First-principles data

PBEsol+SOC run on AlFeBi2O6 (No. 123) finished: net spin moment = 0.24 μ_B/atom
r2SCAN meta-GGA run on wolframite WNiO4, ↑↑↓↓ spin order finished: net spin moment = 0.00 μ_B/atom
r2SCAN meta-GGA run on V2Co2O7 (No. 15) finished: net spin moment = 0.55 μ_B/atom
DFT (PBEsol) run on Cu5Pt4Co3 (No. 156) finished: net spin moment = 0.47 μ_B/atom
r2SCAN meta-GGA run on Pb3Mn3Se5Te (No. 156) finished: net spin moment = 1.25 μ_B/atom
mBEEF run on VRb2Br5 (No. 107), -1.6% strain applied along the [001] axis finished: net spin moment = 0.25 μ_B/atom
DFT (PBEsol) run on Cu2Mn (No. 62), same cell size and shape as MnPt2 finished: net spin moment = 0.00 μ_B/atom
r2SCAN meta-GGA run on V8O15 (P-1), +1.5% uniaxial strain along [010] finished: net spin moment = 0.43 μ_B/atom
HSE06 hybrid DFT run on NiIn2Co5 (No. 160), biaxial ε∥ = -2%, (10-10) plane finished: net spin moment = 1.33 μ_B/atom
PBEsol+SOC run on MnGeCl4 (C2/m) finished: net spin moment = 0.83 μ_B/atom
DFT-LDA run on Sc2FeCo3 (R-3m), +1.6% biaxial strain in the (0001) plane finished: net spin moment = 0.38 μ_B/atom
optPBE-vdW run on Sn2Mn (No. 140) finished: net spin moment = 0.65 μ_B/atom
r2SCAN+rVV10 run on MoTiS2Te2 (No. 187), (0001)-plane biaxial strain: +2.25%, cell clamped out of plane finished: net spin moment = 0.03 μ_B/atom
HISS run on PdCo (No. 129) finished: net spin moment = 1.16 μ_B/atom; vs observed: PdCo (Fm-3m): saturation moment per atom = 1.16 μB (extrapolated to 0 K and infinite field, magnetic induction)
r2SCAN meta-GGA run on ReFeGe (P63/mmc), on the lattice of MnFeGe finished: net spin moment = 0.98 μ_B/atom
HSE03 run on Pt5Cr (No. 6), +2.4% strain applied along the [010] axis finished: net spin moment = 0.00 μ_B/atom
HSE06+D3(BJ) run on VSb3Te8 (R-3m) finished: net spin moment = 0.10 μ_B/atom
HSE06 hybrid DFT run on InAu2Fe (No. 47) finished: net spin moment = 0.00 μ_B/atom
r2SCAN meta-GGA run on Pd2MnSc (No. 123) finished: net spin moment = 0.98 μ_B/atom
vdW-DF-cx run on Ge2MnTe4 (No. 166) finished: net spin moment = 0.48 μ_B/atom
DFT (PBEsol) run on InCo7 (No. 225) finished: net spin moment = 1.28 μ_B/atom
AM05 run on Cr2FeGa (F-43m) (remark: doubtful) finished: net spin moment = 0.24 μ_B/atom
DFT (PBEsol) run on Co9FeCr2N3 (No. 164) finished: net spin moment = 1.35 μ_B/atom
WC run on Sn5AuCo4 (No. 123) finished: net spin moment = 0.24 μ_B/atom
DFT (PBEsol) run on AlCr2YO6 (No. 146), R3 configuration, 50% heteroatomic pairs (remark: not the ground state) finished: net spin moment = 0.60 μ_B/atom
DFT (PBEsol) run on MoNbF6 (No. 148), same cell size and shape as VMoF6 finished: net spin moment = 0.12 μ_B/atom
N12 run on Co8WTiTa2 (No. 115), at 4 GPa finished: net spin moment = 0.16 μ_B/atom
optB88-vdW run on Rh4Co (No. 87) finished: net spin moment = 0.38 μ_B/atom
DFT-LDA run on V3HfO8 (No. 12) finished: net spin moment = 0.24 μ_B/atom
HSE06 hybrid DFT run on VCr3MgSe8 (No. 160), same cell size and shape as MgCr3VS8 finished: net spin moment = 0.69 μ_B/atom
r2SCAN meta-GGA run on Gd2AgZn (P4/mmm), +2% biaxial strain in the (001) plane, other dimensions held finished: net spin moment = 3.76 μ_B/atom
DFT (PBEsol) run on Al2Ir2FeMnHf2 (No. 115) finished: net spin moment = 0.12 μ_B/atom